Simulation summary

Task: estimate the HSE06-D3(BJ)//r²SCAN+rVV10 result for the etch step (*Si)2SiI2 → the surface without it + SiI2(g) (SiI2 leaving; once the site has reacted with 1 HI) on Si(111) with a monolayer of H (one on each outermost Si atom) (supercell cross-section 1.15 nm²) (remark: r2SCAN+rVV10 missed its lab check on barriers; the product is barely a minimum; the saddle may be that of another motion).
Answer: reverse activation energy relative to the adsorbed products 0.03 eV

Task: estimate the DD-PBE0 on HSE06 geometries result for Si on Hf's site next to interstitial N in monoclinic HfO2 (space group P21/c) (charge +2, spin 1/2, about C1 symmetry, nucleus: Hf with 7 O at 1.99 to 2.26 Å, 3.2 Å from the atom with the most spin) (remark: the isotropic part lacks core polarization).
Answer: ¹⁷⁷Hf Fermi contact hyperfine interaction 5.89 MHz and ¹⁷⁷Hf anisotropic hyperfine parameter b (A∥ = a + 2b) 0.91 MHz

Q: What does r²SCAN give for one sulfur atom introduced into the amorphous WN structure (averaged over supercells, most stable site in each) (remark: a most stable site has a host atom moved to another place, and a lower one may have been missed; a learned potential made the glass)?
A: The nearest-neighbour distance of S is 2.39 Å and the number of nearest neighbours of S is 5.3.

Q: What does r²SCAN give for an O atom (bonded to 4 Zn; 3.47 Å from the defect) at interstitial H (charge -1; as H on metal; nearest metals Zn at 1.7 Å, Zn at 1.7 Å, Ga at 2.9 Å, Zn at 3.2 Å and Zn at 3.2 Å) in amorphous gallium zinc oxide with an atomic Ga:Zn ratio of 1:5 (remark: not checked against measurements; a learned potential made the glass; usually not the lowest form at this charge; without the cell's charged background, about 0.2 eV higher per unit of positive charge; with the core hole its sign may differ)?
A: The O 1s XPS binding energy shift (initial-state approximation) referenced to the mean of all O sites in the defect-free film is -0.16 eV and the initial-state ΔBE(O 1s) vs. the same atom without the defect is -0.04 eV.

Task: estimate the r²SCAN result for an O atom (bonded to 2 In and 2 Zn; 2.83 Å from the defect) at an O vacancy holding one H (charge -1; as H on metal; the missing O was bonded to 1 Ga and 2 Zn; nearest metals Zn at 1.6 Å, Ga at 1.7 Å, Zn at 2.1 Å, Zn at 3.2 Å and Ga at 3.3 Å) in amorphous InGaZnO_x (In/Ga/Zn molar ratio 1/1/2) (remark: such values missed their lab check; a learned potential made the glass; it may ionize in a larger cell; metals trap two of the electrons, and in HSE06 such forms are almost never as stable as charge +1).
Answer: NQCC C_Q for ¹⁷O -3.40 MHz and η (EFG) 0.76

Task: estimate the LAK on r²SCAN geometries result for a Zn atom (bonded to 4 O; 3.77 Å from the defect) at an O vacancy with one H 2.7 Å away (charge -1; as H on metal; the missing O was bonded to 4 Zn; the metals nearest to the vacant site are Zn at 1.6 Å, Zn at 1.7 Å, Zn at 1.7 Å, Zn at 2.8 Å and Zn at 3.1 Å) in amorphous indium zinc oxide with an atomic In:Zn ratio of 1:5 (remark: such values missed their lab check; a learned potential made the glass; metals trap two of the electrons, and in HSE06 such forms are almost never as stable as charge +1).
Answer: electric quadrupole interaction constant C_Q(⁶⁷Zn) 22.2 MHz

Task: estimate the harmonic transition-state theory on rev-vdW-DF2 result for the reaction Ir(EtCp)(chd)* → Ir(cyclo[C(CHCH3)CHCHCHCH])(chd)* + H* on Ir(211) (chd: 1,3-cyclohexadiene) (remark: this method missed its lab check on barriers; an adsorbate's ring lies on the surface, and has nearly left its metal; the saddle is mainly another motion than the bond's breaking).
Answer: log10 k_fwd (s⁻¹) at 200 °C 9.4, log10 k_fwd (s⁻¹) at 300 °C 9.9, log10 k_fwd (s⁻¹) at 400 °C 10.2 and log10 k_b (s⁻¹ per site, unit coverages) at 300 °C -1.4

Q: What does HSE06 give for a C vacancy near the Al2O3/4H-SiC(0001) interface (1.4 Å into the 4H-SiC from interface 1, the Si face, (0001), of 4H-SiC against Al2O3, at a site bonded to 4 Si, Fermi level at the VBM of 4H-SiC, against graphite) (remark: one site in one model; the defect moves or rebonds away from this site; not converged with the cell's size; not checked against measurements)?
A: The defect formation energy in charge state +4 is -0.01 eV and the defect formation energy in charge state +3 is 0.33 eV.

Q: What does HSE06 on r²SCAN geometries give for an O atom (neighbours Zn at 2.04 Å (which has 4 O), Zn at 2.10 Å (4 O), In at 2.15 Å (5 O), In at 2.16 Å (5 O); 3.14 Å from the defect) at an O vacancy with one H 2.0 Å away (charge 0; as H on metal; the missing O was bonded to 2 In and 2 Zn; the metals nearest to the vacant site are In at 2.1 Å, In at 2.2 Å, Zn at 2.2 Å, Zn at 2.4 Å and Zn at 3.4 Å) in amorphous InGaZnO_x (In/Ga/Zn molar ratio 2/1/1) (remark: a learned potential made the glass; it may ionize in a larger cell; this form is never the stable one in HSE06)?
A: The s-channel spin population in the atom's projector augmented-wave sphere is 0.007 electrons and the atomic p spin population (PAW sphere) is 0.038 electrons.

Task: estimate the PBEsol ΔSCF on r²SCAN+rVV10 geometries result for a surface Zn atom (bonded to 4 O, and to F of the adsorbate; 1.1 Å below the adsorbate-free surface's top heavy atom) beside reacted ClF3 (split into ClF2 (on O and Zn) and F (on Zn)) on hydroxylated wurtzite ZnO(0001), with 5.6 bridging OH per nm² (coverage 0.92 per nm²) (remark: its lab check passed, but had no case like this; the slab has an unscreened polarization field; the slab's own field lowers the top's lines by roughly 0.2 eV against the substrate's; its calibration, in a metal, may not carry over; other products may be lower).
Answer: BE(Zn 2p3/2) relative to E_vac of the surface prior to adsorption (single-line experimental calibration) 1024.24 eV

Task: estimate the optB88-vdW//rev-vdW-DF2 result for the reaction TiCpCl3* → TiCl3* + (Cp)* on Al-terminated Al3Ti(110) precovered with 17.1 H per nm² (cell cross-section 1.4 nm^2) (remark: the same calculation in rev-vdW-DF2 missed its lab check on clean surfaces' barriers; the layer rearranges into a higher form than its reference, and a lower one may exist; the search may have missed a lower arrangement of the layer; the path may rise further; only an estimate, as no saddle converged).
Answer: E_TS − E_IS, with the adsorbed reactant as initial state 1.29 eV

Q: What does RPBE on r²SCAN geometries give for a La substitutional on Ni in orthorhombic Ni2Si (space group Pnma, No. 62) (most stable of the symmetry-inequivalent sites) (remark: not checked against measurements)?
A: The heat of solution of lanthanum (references: bulk La and bulk Ni) is 3.77 eV.

Task: estimate the r²SCAN+rVV10 result for a short-circuited MoN(0001)/ZnO(0001)/MoN(0001) capacitor with a wurtzite film and Mo-terminated electrodes (8 cation planes thick, NiAs-type MoN strained to fit the film, single domain, planes counted from the interface that the polarization points away from) (remark: not checked against measurements; an interface reacted).
Answer: cation ⟨q_Bader⟩ in cation layer 7 1.25 e and cation ⟨q_Bader⟩ in cation layer 8 0.60 e

Task: estimate the LAK on r²SCAN geometries result for a Zn atom (bonded to 4 O; 3.45 Å from the defect) at interstitial H (charge -1; as a hydroxyl; nearest metals Zn at 2.2 Å, Zn at 2.4 Å, Zn at 2.4 Å, Zn at 2.5 Å and Zn at 2.6 Å) in amorphous Ga-Zn oxide (Ga:Zn = 1:2) (remark: such values missed their lab check; a learned potential made the glass; metals trap two of the electrons, and in HSE06 such forms are almost never as stable as charge +1; includes a lasting rearrangement of the glass).
Answer: electric quadrupole interaction constant C_Q(⁶⁷Zn) 24.2 MHz

Q: What does RPBE give for rhombohedral Ga2O3 (space group R-3c, No. 167) (corundum phase, relaxed shear deformation on the (0001) plane in the [1-100] direction) (remark: the same calculation in r2SCAN missed its lab check)?
A: The ideal shear strength (first maximum of the true stress) is 5.89 GPa.

Task: estimate the r²SCAN+rVV10 result for the etch step (*N)2(*NH)GaF → the surface without it + GaF(g) (GaF leaving; once the site has reacted with 1 HF) on pristine GaN(10-10) (supercell cross-section 0.99 nm²) (remark: not checked against measurements; it's only for a move to another site).
Answer: reaction energy to the adsorbed products, before desorption 3.59 eV

Task: estimate the r²SCAN+rVV10 result for antipolar orthorhombic (Pbca) HfO2 with Sr on 6.25% of the cation sites and compensating vacancies on 3.12% of the O sites (clamped to the polar phase's (111) plane at 0% biaxial strain, in its own lowest orientation, one quasi-random Hf30Sr2O62 cell).
Answer: Q_Bader(Sr), mean 1.60 e, Q_Bader(Hf), mean 2.72 e and Q_Bader(O), mean -1.37 e

Task: estimate the HSE06 on r²SCAN geometries result for an O atom (bonded to 2 In and 2 Zn; 3.95 Å from the defect) at interstitial H (charge -1; as H on metal; nearest metals Zn at 1.7 Å, In at 1.9 Å, Zn at 2.9 Å, Zn at 3.3 Å and Zn at 3.4 Å) in amorphous indium zinc oxide with an atomic In:Zn ratio of 1:1 (remark: such values missed their lab check; a learned potential made the glass; usually not the lowest form at this charge; includes a lasting rearrangement of the glass).
Answer: NQCC C_Q for ¹⁷O 1.32 MHz

Task: estimate the r²SCAN+rVV10 result for an I atom (in I2Si; bonded to Si, and to Ge of the surface; one of 2 alike) of reacted SiI4 (split into I2Si (on Ge) and 2 × I (on Ge)) on clean Ge(100)-p(2×2) with buckled dimers (surface coverage 0.78 nm⁻²) (remark: other products may be lower).
Answer: internuclear distance of the iodine-silicon bond 2.74 Å, iodine–germanium bond distance to the surface 2.77 Å and height above the topmost non-hydrogen atom of the adsorbate-free surface 2.1 Å

Q: What does PBEsol on HSE06 geometries give for a Ga dangling bond (backed by three N) (charge +1; 1.1 Å into the Al0.25Ga0.75N from the interface at the metal face (0001) of Al0.25Ga0.75N; nearest its centre are Ga at 0.0 Å, N at 1.9 Å and N at 1.9 Å) in a stack of Si3N4/Al0.25Ga0.75N structure with polar interfaces (remark: atoms' shifts narrowly missed their lab check; one small model of the interface)?
A: The defect-induced Ga 2p BE shift in the initial-state approximation (one atom, 0.0 Å from the defect center) is 1.22 eV, the initial-state N 1s core-level shift (CLS) in binding energy due to the defect for a single atom at 1.9 Å from its centre (3rd highest in value of 3 inequivalent sites there) is 0.69 eV, the defect-induced ΔE_B(N 1s) (initial state, one atom 1.9 Å from the defect center, 2nd highest of 3 distinct values there) is 0.76 eV, the defect-induced N 1s core-level binding energy shift (initial-state approximation, single atom at 1.9 Å from the defect centre, highest-valued of 3 groups there) is 0.87 eV, the defect-induced N 1s BE shift in the initial-state approximation (one atom, 2.6 Å from the defect center) is 0.64 eV and the defect-induced Al 2p BE shift in the initial-state approximation (one atom, 2.8 Å from the defect center) is 0.46 eV.

Task: estimate the HSE06+D3(BJ)//r²SCAN+rVV10 result for a 4-atom niobium nucleus on the surface of monolayer WSe2 (most favorable adsorption geometry found, cluster unreacted with the surface) (remark: the same calculation in r2SCAN+rVV10 missed its lab check; the intact adatom is only metastable).
Answer: binding energy per atom relative to isolated adatoms (positive = bound) 1.92 eV

Q: What does PBEsol ΔSCF on r²SCAN geometries give for a Sr–Ta defect pair (Sr(Hf)–Ta(Hf)) in ordered Hf0.5Zr0.5O2 (space group Pc, No. 7) (polar orthorhombic phase, Hf and Zr in alternate (001) planes, charge -1, atom: O with 1 Ta at 1.86 Å, 1 Zr at 2.19 Å and 1 Sr at 2.44 Å, 1.9 Å from the defect) (remark: such values missed their lab check)?
A: The O 1s BE shift referenced to the same crystallographic site in the pristine host is 0.10 eV and the O 1s BE shift referenced to the mean over O sites in the pristine host is -0.13 eV.

Q: What does r²SCAN+rVV10 + transition-state theory with a kT/h prefactor give for a Si dangling bond (backed by three O) near the interface of SiO2 on Si(001) (model 4) (3.3 Å into the amorphous SiO2 from interface 1, total charge 0, reaction: Si• + H2O → Si-OH + H) (remark: one path at one site in one model; the bonds that change differ from those named; a higher saddle may be missing; only one step of a longer route, starting from an intermediate; not checked against measurements)?
A: The log10 k_r (s⁻¹, ZPE-corrected, T = 125 °C) is 5.3 and the log10 k_r (s⁻¹, ZPE-corrected, T = 400 °C) is 8.6.

Q: What does B3LYP-D4/C-PCM give for the aqueous reaction of the HF2⁻ ion with NbO(OH)2-NHNbO(OH)2 (a model cluster for the oxidised surface of niobium nitride) that breaks the Nb–N bond (3 added explicit waters, c(etchant) = 1 mol/L, via initial addition of the new group to the metal) (remark: this method missed its lab check; the vibrations don't confirm a saddle; the metal has fewer neighbors than in many solids, so may react far more easily than its film; the metal may hold too few waters; ωB97M-V's barriers on metals are below measured ones; forms with a further bridge, which can be much lower, were left out)?
A: The Gibbs free energy rise ΔG (25 °C, between the two barrier-defining points of ωB97M-V) is 24.1 kJ mol⁻¹.